[GGA-PBEsol] Mn2SeTe (R-3m), +1.2% shear strain between [11-20] and [1-100]: net magnetic moment μ = 0.00 μB per atom
[GGA-PBE] cubic Cr6Co7Ga16 (Fm-3m, cubic): net magnetic moment μ = 0.58 μB per atom
[GGA-PBEsol] tetragonal MnAu2 (I4/mmm, tetragonal): net magnetic moment μ = 1.32 μB per atom; vs lab value: saturation moment per atom = 1.16 μB (in a saturating field, field-induced ferromagnetic state, above 20 kOe)
[GGA-PBEsol] V4AlTe8 (F-43m): net magnetic moment μ = 0.51 μB per atom
[DFT-LDA] Mn2Al2PbSn (P4mm): net magnetic moment μ = 0.51 μB per atom
[GGA-PBE] monoclinic Ti3Mn12Sn (Cm, monoclinic): net magnetic moment μ = 0.24 μB per atom
[GGA-PBEsol] orthorhombic V2GeO4F2 (Pnma, orthorhombic), -1% biaxial strain in the (100) plane: net magnetic moment μ = 0.44 μB per atom
[GGA-PBE] cubic CdNi3O4 (Pm-3m, cubic), +1% uniaxial strain along [111], other dimensions held (remark: doubtful): net magnetic moment μ = 0.74 μB per atom
[GGA-PBE] AlMoCo6 (P-6m2): net magnetic moment μ = 0.61 μB per atom
[GGA-PBEsol] Lu2CoIn3 (P63/mmc), +2.4% uniaxial strain along [0001]: net magnetic moment μ = 0.04 μB per atom
[GGA-PBEsol] tetragonal FeGa2Te4 (P-42m, tetragonal): net magnetic moment μ = 0.00 μB per atom
[GGA-PBEsol] orthorhombic CoAg3 (Pmm2, orthorhombic): net magnetic moment μ = 0.42 μB per atom
[PBE+U] K3GdAs2S8 (C2/c): net magnetic moment μ = 0.50 μB per atom
[DFT-LDA] fcc Ni: net magnetic moment μ = 0.62 μB per atom; vs lab value: saturation moment per atom = 0.6 μB (bulk)
[revPBE] cubic CoGe (Pm-3m, cubic): net magnetic moment μ = 0.40 μB per atom
[GGA-PBE] rutile MoO2 (P42/mnm), +3.6% uniaxial strain along [001]: net magnetic moment μ = 0.67 μB per atom
[GGA-PBEsol] monoclinic MnV2O6, -3% biaxial strain in the (010) plane, other dimensions held: net magnetic moment μ = 0.55 μB per atom
[GGA-PBEsol] rhombohedral NiF3 (R-3c): net magnetic moment μ = 0.25 μB per atom
[LDA (VWN)] orthorhombic CoPtPdMn (Pmmm, orthorhombic) (remark: not the ground state): net magnetic moment μ = 1.44 μB per atom
[optB88-vdW] trigonal Mn2Sb2O5 (P-3m1, trigonal), at 4.5 GPa: net magnetic moment μ = 1.11 μB per atom
[PBE+U] orthorhombic Lu3MnO6 (Cmc21, orthorhombic): net magnetic moment μ = 0.00 μB per atom
[GGA-PBE] γ′-Fe4C, -1.5% uniaxial strain along [111]: net magnetic moment μ = 1.63 μB per atom
[GGA-PBEsol] tetragonal LiNiO2 (P4/mmm, tetragonal), +1.5% biaxial strain in the (110) plane, other dimensions held: net magnetic moment μ = 0.00 μB per atom
[GGA-PBE] CaVSi2 (Pnma): net magnetic moment μ = 0.00 μB per atom